First-principles data

Q: What does LAK give for In2BiSb (P-4m2) (remark: doubtful: it includes the strain energy of another functional's geometry)?
A: The mixing enthalpy with respect to F4̄3m InSb and F4̄3m InBi is 6.995 meV per atom.